Simulation summary

amorphous SiO2 with a surface OH density of 4.1 nm⁻², band of the symmetric C-H stretch of CH3 bonded to O (3 modes per cell) at the reacting site before the step O-H* + O-Hf(OMe)3* → (O)2Hf(OMe)2* + MeOH (earlier: Hf(OMe)4 monomer binds at O-H and loses OMe as MeOH), lateral cell size 1.5 nm²
functional: DFT (PBEsol)
remark: not checked against measurements; one small patch, and a learned potential made the glass
infrared intensity (per cell, field normal to the surface): 110 km/mol

H-passivated Si(100)-2×1 surface made up of H–Si–Si–H dimers, band of the rock of CH3 bonded to N (mixed with the antisymmetric N-C stretch of CH3 bonded to N; the 3rd highest in wavenumber of 3 such; 2 modes per cell) at the reacting site after the step Si-H* + Mo(NtBu)2(NMe2)2 → Si-Mo(NtBu)2(NMe2)* + HNMe2, lateral cell size 1.2 nm²
functional: DFT (PBEsol)
remark: not checked against measurements; the product may have lower forms; rough, from few k-points
infrared intensity (per cell, summed over both in-plane directions): 4.9 km/mol

a-Si3N4 with NH2 and NH surface densities of 4.3 and 4.3 nm⁻², band of the symmetric N-C stretch of CH3 bonded to N (the lower in wavenumber of 2 such; one mode per cell) at the reacting site after the step N-H* + Hf(NMe2)4 → N-Hf(NMe2)3* + HNMe2, lateral cell size 1.2 nm²
functional: DFT (PBEsol)
remark: not checked against measurements; one small patch, and a learned potential made the glass; the product may have lower forms; rough, from few k-points
infrared intensity (per cell, summed over both in-plane directions): 29 km/mol

amorphous InGaZnO4 with a surface OH density of 6.9 nm⁻², band of the Zr-Cl stretch of Cl bonded to Zr (one mode per cell) at the reacting site before the step O-ZrCl3* + H2O → O-ZrCl2(OH)* + HCl (earlier: ZrCl4 binds at O-H and loses Cl as HCl), lateral cell size 1.2 nm²
functional: rev-vdW-DF2
remark: not checked against measurements; one small patch, and a learned potential made the glass; other bonds also changed, which the equation doesn't show
infrared intensity (per cell, field normal to the surface): 51 km/mol

hydroxylated m-HfO2(-111) (2.3 terminal OH and 2.3 μ-OH per nm²), band of the O-H stretch of hydrogen-bonded OH bonded to two Hf (the lower in wavenumber of 2 such; one mode per cell) at the reacting site after the step O-H* + O-Hf(OH)3* → (O)2Hf(OH)2* + H2O (earlier: HfCl4 binds at O-H and loses Cl as HCl, then H2O replaces the grafted group's Cl with OH, releasing HCl (three times)), lateral cell size 1.3 nm²
functional: rev-vdW-DF2
remark: not checked against measurements; the product may have lower forms
infrared intensity (per cell, field normal to the surface): 27 km/mol